Computed values

orthorhombic I2V (Pnnm); r2SCAN+U+rVV10; atomic volume 32 Å³/atom
monoclinic AlCrN5Sc3 (Cm); r2SCAN; atomic volume 11 Å³/atom